DFT results

## PbSi4C5 (R3m), (0001) in-plane biaxial strain of -1.2%
PBE results
remark: without LO-TO splitting
top optical phonon: 917 cm⁻¹

## Sr2BiTaO6 (R-3), (0001) in-plane biaxial strain of +2%
HSE06 results
calculated smallest direct gap: 3.311 eV

## CrMoN2 (P-3m1), (10-10) in-plane biaxial strain of -0.5%
LDA results
remark: doubtful
density of states within about 0.2 eV of the Fermi level: 0.673 states/eV per atom
mean Fermi velocity: 4.359 10⁵ m/s

## ZrGeSi2O8 (C2)
rigid-ion Morse (force field) results
volume: 16 Å³ per atom